First-principles data

## CuAu-type In₀.₅Ga₀.₅As, arsenic-on-gallium antisite defect (AsGa), spin magnetic moments of 0 and 1 μB in charge states +2 and +1, respectively
HSE06 + one-dimensional multiphonon theory results
remark: such values missed their lab check badly, and real capture can be far faster
direct multiphonon capture cross-section at 150 K (hole capture at charge +1): 2e-18 cm²
direct multiphonon capture cross-section at 450 K (hole capture at charge +1): 4.6e-18 cm²
direct multiphonon capture coefficient at 300 K (hole capture at charge +1): 6.7e-11 cm³/s
activation energy of the capture cross-section near 300 K (hole capture at charge +1): 0.02 eV